Computed values

Ca₃Ni₂Ga₄ (C2/m)
functional: r2SCAN
unscreened plasma energy of free electrons: 3.69 eV
least unscreened plasma energy over polarisations: 2.19 eV
lowest plasmon: 13.08 eV
plasmonic quality −ε1/ε2 at 633 nm: 0.41
sunlight absorbed by an opaque piece: 40 %
daylight through a 10 nm film: 35 %

La₂Cu₃Zn₆ (P6̄2m)
functional: r2SCAN
electrons per atom (filled shells, Zn 3d): 10
band centre from the Fermi level (filled shells, Zn 3d): -7.40 eV

CuIn₂Se₃I (Cm)
functional: r²SCAN+rVV10
nearest neighbours (Cu–Se): 2.38 Å
nearest neighbours (In–Se): 2.58 Å
nearest neighbours (Cu–I): 2.65 Å

CsK₂CuO₂ (Pnnm)
functional: r2SCAN
volume: 23.3 Å³ per atom